1. Be-doped rock-salt MgO (4 Be replacing Mg in 16 formula units), one quasirandom P1 structure, (111) film strained to match the TiN lattice in plane: r2SCAN+rVV10 (remark: not checked against measurements; for one orientation of the dopants) O character of the VBM 0.97, normalised weight w_O at the conduction band edge 0.51, normalised weight w_Mg at the conduction band edge 0.35, normalised weight w_Be at the conduction band edge 0.14
2. clean Ru(0001) surface, reaction Ru(tmm)(CO)3 → C7H5O3Ru* + H* (by C-H scission; Ru(tmm)(CO)3 = tricarbonyl(trimethylenemethane)ruthenium) at a full inhibitor layer of ethanol (bound by EtOH → C2H5O* + ½ H2; 5.7 per nm²), 1.57 nm² surface unit cell, gas-phase pressure of 10 Pa: transition-state theory on optB88-vdW//r2SCAN+rVV10 (remark: not checked against measurements; an unconfirmed saddle; the inhibitors move aside, over an unknown barrier; with estimated vibrations) Arrhenius activation energy for reaction from the adsorbed state (250 °C) 1.26 eV, decadic logarithm of the rate coefficient in s⁻¹ for reaction out of the adsorbed state at 250 °C 0.3, common logarithm of the rate coefficient for the reverse process (per second) at 250 °C 7.9, log10 of the reaction probability at 250 °C -12.8
3. an O vacancy near the interface of monoclinic HfO2(001) on amorphous SiO2, 0.5 Å into the monoclinic HfO2 from interface 2, at a site bonded to 2 Hf + 1 Si: HISS (remark: one site in one model; includes a wider rearrangement of the stack; the same calculation in HSE06 missed its lab check) CTL (+2/+1) relative to the m-HfO₂ VBM 3.78 eV, CTL (+1/0) relative to the m-HfO₂ VBM 3.98 eV
4. pair of neutral Pd and In atoms in vacuum, state: lowest found, ratio: interaction energy / unscreened nuclear repulsion energy: scalar-relativistic r2SCAN (remark: not checked against measurements) φ(r = 0.35 Å) 0.0940, φ(r = 0.4 Å) 0.0739, φ(r = 0.45 Å) 0.0599, φ(r = 0.5 Å) 0.0495, φ(r = 0.6 Å) 0.0339, φ(r = 0.7 Å) 0.0226
5. amorphous oxide with a metal composition of In:Ga:Zn = 4:1:1, O atom (of a hydroxyl; neighbours In at 2.10 Å (which has 5 O), In at 2.13 Å (5 O); H at 1.014 Å; 1.01 Å from the defect) at interstitial H (charge -1; as a hydroxyl; nearest metals In at 2.4 Å, In at 2.4 Å, In at 2.5 Å, In at 2.9 Å and Ga at 3.0 Å): HSE06 on r2SCAN geometries (remark: such values missed their lab check; a learned potential made the glass; metals trap two of the electrons, and in HSE06 such forms are almost never as stable as charge +1; includes a lasting rearrangement of the glass; the sign means little, as η is near 1) electric quadrupole coupling constant C_Q of the O-17 nucleus 4.11 MHz, quadrupole asymmetry parameter η 0.69
6. pair of neutral Ca and Nb atoms in vacuum, lowest state identified, spin-unrestricted SCF: scalar-relativistic r2SCAN ⟨S²⟩(R = 0.25 Å) 3.85, ⟨S²⟩(R = 0.3 Å) 8.75, ⟨S²⟩(R = 0.35 Å) 3.82, ⟨S²⟩(R = 0.4 Å) 3.76, ⟨S²⟩(R = 0.45 Å) 3.76, ⟨S²⟩(R = 0.5 Å) 0.78
7. Ta (space group Im3̄m), substrate-free layer, 1.82 nm thick, parallel to the (100) plane, 11 ML, T = 300 K, I ∥ [011]: PBEsol + non-self-consistent spin-orbit coupling on rescaled r2SCAN geometries (remark: not checked against measurements) ballistic-limit G/W (chemical potential shift Δμ = -0.2 eV) 31.2 G₀/nm, ballistic-limit G/W (chemical potential shift Δμ = -0.1 eV) 31.0 G₀/nm, ballistic-limit G/W (chemical potential shift Δμ = +0.1 eV) 22.9 G₀/nm, ballistic-limit G/W (chemical potential shift Δμ = +0.2 eV) 21.2 G₀/nm
8. ZnO, N_O-Liᵢ pair, charge 0, atom: Zn with 3 O at 1.94 to 2.04 Å, 1 N at 1.96 Å and 1 Li at 2.40 Å, 2.0 Å from the defect: HSE06 ΔSCF on r2SCAN geometries (remark: such values missed their lab check, which had only other elements) binding-energy shift of the Zn 2p photoemission peak from its position in the defect-free material -0.27 eV